Calculated properties

According to DFT-HSE06, Lu2S3 [Pnma] has a calculated bandgap of 1.42 eV. Experimentally, Lu2S3 (corundum, R-3c) has a band gap of 3.18 eV.